{"compound": "BaAuGa2", "system": "(001) thin film, about 14 Å thick (on the ordered crystal's own axes), with In for the outermost Ga", "method": "HSE06 hybrid DFT", "density of states within about 0.2 eV of the Fermi level [states/eV per atom]": 0.519}
{"compound": "Rb4BeP2", "space_group": "R-3m", "system": "(11-20) surface, 14.4 Å film", "method": "sX-LDA", "electron affinity [eV]": 2.13}
{"compound": "CaZnSiGeN4", "space_group": "I-4, No. 82", "method": "DFT (PBEsol)", "density [g/cm³]": 4.593, "mean distance to the nearest neighbour [Å]": 1.888, "lattice constant a [Å]": 4.854, "lattice constant c [Å]": 8.047, "mean distance from Si to its 4 nearest neighbours [Å]": 1.766, "mean distance from Ge to its 4 nearest neighbours [Å]": 1.853}
{"compound": "B-V2O5", "space_group": "C2/c", "system": "Pt substituting for V, 12.5% Pt", "method": "r2SCAN meta-GGA", "net spin moment of the cell [μB]": 1, "largest spin moment on one atom [μB]": 0.295}
{"compound": "Na2SnBr4", "space_group": "Cmmm", "system": "neutral Sn interstitial, 28-atom cell, from the pure elements", "method": "DFT (PBEsol)", "formation energy [eV]": 1.96}
{"compound": "high-pressure clinoenstatite (MgSiO3)", "space_group": "C2/c", "system": "C substituting for O (4-fold site), 1 in 24", "method": "DFT (PBEsol)", "net spin moment of the cell [μB]": 2, "largest spin moment on one atom [μB]": 0.929}
{"compound": "Sc2HfGe2", "space_group": "P4/mbm, No. 127", "method": "r2SCAN meta-GGA", "formation energy [eV/atom]": -0.79}
{"compound": "MgCd2Zn3Se6", "space_group": "Cm, No. 8", "system": "substitutional Ga on the Cd site (site 2 of 2), 1 in 6", "method": "DFT (PBEsol)", "remark": "doubtful", "substitution energy [eV]": 0.83}
{"compound": "Rb2PdSSe", "space_group": "Imm2, No. 44", "method": "PET-OMAD-S (machine-learned potential)", "formation energy [eV/atom]": -0.90}
{"compound": "TiVO3", "space_group": "P1, No. 1", "system": "substitutional Hf on the Ti site (site 3 of 4), 1 in 8", "method": "DFT (PBEsol)", "remark": "not the ground state; doubtful: the cell isn't fully relaxed", "substitution energy [eV]": -0.20}
{"compound": "Co4AgAl5", "space_group": "P4/mmm, No. 123", "system": "(110) surface plane, 6.0 Å film", "method": "PET-OMat-S (machine-learned potential)", "surface energy [J/m2]": 1.80}
{"compound": "Sr6ZnIn", "space_group": "C2/m, No. 12", "system": "substitutional Hf on the Sr site (12-fold site), 1 in 24", "method": "BEEF-vdW", "remark": "doubtful: it includes the strain energy of another functional's geometry", "substitution energy [eV]": 2.89}